Calculated properties

HSE06 on r²SCAN geometries predicts that an In atom (bonded to 5 O at 2.06 to 2.18 Å) in a-InZnO (In:Zn = 5:1) (defect-free quenched configuration #5) (remark: such values missed their lab check, which had only other elements; a learned potential made the glass) has a quadrupole coupling C_Q of ¹¹⁵In of 331 MHz.
r²SCAN + T-matrix and Boltzmann transport gives La on Sn's site in rutile SnO2 (P42/mnm) (charge -1, no free-carrier scattering, 1e20 defects/cm³) (remark: this method missed its lab check on dopants that give free carriers) a mean phonon-defect scattering rate from the mass change alone (1.5 THz) of 0.027 ns⁻¹, a mean phonon-defect scattering rate from the mass change alone (2 THz) of 0.11 ns⁻¹, a mean phonon-defect scattering rate from the mass change alone (3 THz) of 1.3 ns⁻¹, a mean phonon-defect scattering rate from the mass change alone (4 THz) of 3.3 ns⁻¹, a mean phonon-defect scattering rate from the mass change alone (6 THz) of 3.1 ns⁻¹ and a mean phonon-defect scattering rate from the mass change alone (8 THz) of 2.1 ns⁻¹.
PBEsol on HSE06 geometries predicts that an As dangling bond (backed by two Ga) with added Cl (charge 0; 0.5 Å into the GaAs from the interface; nearest its centre are As at 1.5 Å, Cl at 1.5 Å and Ga at 2.4 Å) in a stack of Al2O3 on the As-terminated (001) face of GaAs (remark: atoms' shifts narrowly missed their lab check; one small model of the interface; the passivant doesn't stay bonded at the defect; the defect has rebonded away from its first site) has an initial-state O 1s binding-energy shift caused by the defect (one atom 3.5 Å from the defect's centre, the lower in value of 2 sorts there) of -0.58 eV, an initial-state O 1s binding-energy shift caused by the defect (one atom 3.5 Å from the defect's centre, the higher in value of 2 sorts there) of -0.02 eV, an initial-state Al 2p binding-energy shift caused by the defect (one atom 3.5 Å from the defect's centre) of -0.05 eV, an initial-state As 3d binding-energy shift caused by the defect (one atom 3.6 Å from the defect's centre) of 0.00 eV, an initial-state As 3d binding-energy shift caused by the defect (one atom 3.8 Å from the defect's centre) of 0.06 eV and an initial-state As 3d binding-energy shift caused by the defect (one atom 4.0 Å from the defect's centre) of 1.00 eV.
r²SCAN ΔSCF gives a Zn atom (with a share of the trapped electrons; neighbours O at 1.95, 1.99 and 2.13 Å; nearest metal In at 2.60 Å; 3.48 Å from the defect) at interstitial H (charge -1; as a hydroxyl; nearest metals Zn at 2.4 Å, In at 2.8 Å, In at 2.9 Å, In at 3.0 Å and In at 3.1 Å) in amorphous In-Zn oxide (In:Zn = 2:1) (remark: not checked against measurements; a learned potential made the glass; metals trap two of the electrons, and in HSE06 such forms are almost never as stable as charge +1; without the cell's charged background, about 0.2 eV higher per unit of positive charge) a core-level Zn 2p binding-energy shift (relative to its element's mean in the defect-free film) of 0.31 eV.
r²SCAN molecular dynamics predicts that the fluorine recoil atom in AlF3 (α-AlF3, 2 Al neighbours, 176-atom supercell at 0 K, PKA ≈3° off a bond axis pointing towards that neighbour, 3° from the closest bond direction, 124° from c, impact parameter 0.1 Å with the Al atom 1.8 Å ahead, single trajectory at E_PKA = 56.3 eV) (remark: the pseudopotentials are a few % off in the closest collision) has a time of the highest potential energy of 70.7 fs, a distance of the struck atom from its site (at the highest potential energy) of 0.88 Å, a closest Al-Al approach in the cell of 2.52 Å, a closest Al-F approach in the cell of 0.96 Å and a closest F-F approach in the cell of 1.44 Å.
LAK on r²SCAN geometries predicts that an In atom (neighbours O at 2.05, 2.10, 2.21, 2.25 and 2.26 Å; nearest metal Ga at 3.01 Å; 4.67 Å from the defect) at an O vacancy holding one H (charge 0; as H on metal; the missing O was bonded to 1 In and 3 Zn; nearest metals Zn at 1.9 Å, Zn at 2.1 Å, Zn at 2.3 Å, In at 2.5 Å and Ga at 3.7 Å) in amorphous InGaZnO4 (cooled at 270 K/ps) (remark: not checked against measurements; a learned potential made the glass; the structure isn't a minimum in HSE06; the isotropic part lacks core polarization; this form is never the stable one in HSE06) has an isotropic ¹¹⁵In hyperfine coupling of 172 MHz, a principal ¹¹⁵In hyperfine value (smallest in size) of 159 MHz, a principal ¹¹⁵In hyperfine value (middle in size) of 162 MHz and a principal ¹¹⁵In hyperfine value (largest in size) of 196 MHz.
RPBE//rev-vdW-DF2 predicts that the reaction Al(N(CH3)2)3* → Al(N(CH3)2)2* + N(CH3)2* on Al/Sc-terminated Al3Sc(111) precovered with 2.0 (MeCp) per nm² (supercell area of 2.03 nm²) (remark: the surface itself rearranges; the reactant is unbound in this method, so this means little) has an activation barrier from the adsorbed reactant of 0.46 eV.
DLPNO-CCSD(T)/CBS//B3LYP-D4 plus ωB97M-V/SMD solvation with no outer waters predicts that the reaction [Sn(C3H2O4)(H2O)2] + C3H2O4²⁻ ⇌ [Sn(C3H2O4)2]²⁻ + 2 H2O in aqueous solution (ligand, in any protonation state: malonate) (remark: the same calculation in ωB97M-V/SMD missed its lab check; the method's mean absolute error on like measurements is 9.5 log units) has a log10 of the binding constant at 25 °C of 11.9.
harmonic transition-state theory on RPBE//rev-vdW-DF2 predicts that the decomposition of surface-bound Mo(PF3)5 to surface-bound Mo(PF3)4 and PF3 on silicon-terminated Mo5Si3(110) has a log10 of the forward rate constant in s⁻¹ (200 °C) of 6.5, a log10 of the forward rate constant in s⁻¹ (300 °C) of 7.7, a log10 of the forward rate constant in s⁻¹ (400 °C) of 8.5 and a log10 of the backward rate constant in s⁻¹ (300 °C, per site at unit coverages) of -4.4.
optB86b-vdW on r²SCAN geometries predicts that Ta_i diffusion in TiC (#225) (remark: not checked against measurements) has an energy of the true interstitial above the lowest form, where it takes a host atom's site of 2.80 eV.
r²SCAN on HSE06 geometries gives S on O's site next to Zn on Ga's site in beta-Ga2O3 (C2/m) (charge 0, spin 1/2, on the Ga site with 4 O at a mean 1.84 Å and the O site with 3 Ga at a mean 1.91 Å, about Cs symmetry, nucleus: S with 1 Zn at 2.31 Å and 2 Ga at 2.31 to 2.32 Å, part of the defect and with the most spin) (remark: this charge is never the stable one) a quadrupole coupling eQVzz/h of ³³S of -33.2 MHz and a net spin on the atom (in its Voronoi cell) of 0.667 electrons.
r²SCAN+rVV10//rev-vdW-DF2 predicts that the splitting of surface-bound Ta(CH3)2(NH) into surface-bound Ta(CH3)2 and NH on the nitrogen-terminated (10-11) face of the epsilon phase of TaN (remark: this method puts whole depositions too far uphill) has a reaction energy (each species adsorbed separately) of 0.54 eV.
LAK on r²SCAN geometries predicts that an O atom (bonded to 2 Ga and 1 Zn; 3.06 Å from the defect) at an O vacancy with one H 2.2 Å away (charge -1; as H on metal; the missing O was bonded to 2 Ga and 1 Zn; the metals nearest to the vacant site are Ga at 1.6 Å, Ga at 1.7 Å, Zn at 2.4 Å, Ga at 3.0 Å and Ga at 3.1 Å) in amorphous Ga-Zn oxide (Ga:Zn = 5:1) (remark: such values missed their lab check; a learned potential made the glass; metals trap two of the electrons) has a quadrupole coupling C_Q of ¹⁷O of 5.86 MHz.
r²SCAN predicts that crystalline GaAlAs2 (P-4m2) with 3.4×10²⁰ cm⁻³ of Mg impurities at 3.12% Ga-site occupancy (ordered alloy host at its undoped r2SCAN lattice constants, with a periodic neutral impurity array) (remark: not checked against measurements) has a change from spin-orbit coupling in the Fermi level's depth in the band (undoped host with as many holes in rigid bands) of 0.074 eV.
RPBE ΔSCF on r²SCAN+rVV10 geometries predicts that a surface Ir atom (bonded to 9 Ir, and to Ir of the adsorbate; level with the adsorbate-free surface's top heavy atom; one of 2 alike) beside intact adsorbed (1,5-cyclooctadiene)(ethylcyclopentadienyl)iridium on pristine iridium (111) substrate (surface coverage 0.63 nm⁻²) (remark: its lab check passed, but had no case like this; partly dissociated, with a bond stretched by over 18%) has a core-level Ir 4f7/2 binding energy (from the Fermi level, calibrated to one measured line) of 60.44 eV and a core-level Ir 4f7/2 binding-energy shift (relative to the substrate's own line) of -0.37 eV.
B3LYP-D4/C-PCM with no outer waters predicts that [Sn(NH3)(OH)(H2O)2]⁺(aq) (distorted seesaw, singlet) has a highest harmonic wavenumber of 3820 cm-1.
HSE06 gives fluorine incorporated on the oxygen sublattice (F_O) in ordered Hf0.5Zr0.5O2 (#7) (on the O sublattice with 1 Hf and 2 Zr neighbours, average bond length 2.11 Å, total magnetization 1 μB for q = 0 and 0 μB for q = -1) a mass-weighted displacement ΔQ between the charge states (0/-1) of 4.40 amu^½ Å and a largest displacement of an atom between the charge states (0/-1) of 0.46 Å.
r²SCAN+rVV10 gives a 4-atom Au cluster on Mo(110), with half a layer of O in threefold hollows (2×1) (lowest heaped or upright form) a shortest Au-Au distance within the cluster of 2.63 Å, a shortest distance to a surface Mo atom of 2.71 Å, a net Bader charge on the cluster of -0.98 e, a net Hirshfeld spin moment on the cluster of 0.0 μB and an adhesion energy against the free cluster frozen in this shape (positive if bound) of 7.16 eV.
rev-vdW-DF2 gives the band of the S-C stretch of CH2 bonded to C and S (one mode per cell) at the reacting site after the step EtSH → SEt* + H* (EtSH dissociates at a bond to H) on pristine Cu(111) slab (0.9 nm² surface cell) (remark: the product may have lower forms) a mean length of the stretching bonds of 1.866 Å.
HSE06 predicts that a nitrogen interstitial defect (N_i) in PbZrO3 (#55) (remark: a lower state may be missing; a further charge may be stable; this method missed its lab check) has a highest stable charge of 5 e.
PBE0-D3(BJ)/SMD//B3LYP-D4 gives the aqueous cleavage of the Si-O bond of SiF2-O in the ring SiF2O(SiH2O) (a cluster model of strained SiO2) by H3PO4 (3 further explicit waters, etchant at 1 mol/L, associative path) (remark: this method missed its lab check; in ωB97M-V/SMD it lies below a neighboring minimum, so is no barrier from that side) a Gibbs energy of the fourth transition state relative to the separated reactants (H transfer, 25 °C) of -19.7 kJ/mol.
r²SCAN gives a tungsten interstitial defect (W_i) in Al7BN8 (#8) (alloy with ordered site occupancies) (remark: the spin is unsure; a lower state may be missing; this charge state isn't settled) a local moment on the W atom (charge +5, in its PAW sphere) of 0.74 μB, a local moment on the W atom (charge +2, in its PAW sphere) of 1.01 μB, a local moment on the W atom (charge +1, in its PAW sphere) of 0.49 μB, a local moment on the W atom (charge -1, in its PAW sphere) of 0.81 μB and a local moment on the W atom (charge -2, in its PAW sphere) of 1.26 μB.
HSE06+rVV10 on r²SCAN+rVV10 geometries gives one Au atom on free-standing pristine monolayer 1T-PtSe2 (remark: the same calculation in r2SCAN+rVV10 missed its lab check; may not be converged) an energy relative to the free atom (at the transition state for passing through) of 0.84 eV.
rev-vdW-DF2 gives diffusion of the Cu vacancy along the coincidence interface of Al-terminated θ-CuAl2(001) with two sheets of graphene (3:20 coincidence cell, 15° rotation, graphene strained 3.5% and -0.4%) (remark: the same calculation in r2SCAN missed its lab check; an idealized interface) a segregation energy from the same defect in bulk CuAl2 (negative if bound) of 0.13 eV.